Within r²SCAN, the (001) surface of Sc2GeSe (P4/nmm) is found to have a work function φ of 3.42 eV. The (100) surface of wurtzite-derived Mg₂PN₃ was studied in r²SCAN, where its E_surf equals 1.52 J/m2. Within r²SCAN, NaNbN₂ (sodium niobium nitride) (P3₁21) is found to have a volume of 15.7 A^3/atom. In8Al4SbAs11 (P1) was studied in r2SCAN+rVV10, where its net spin moment equals 0.00 μ_B/atom.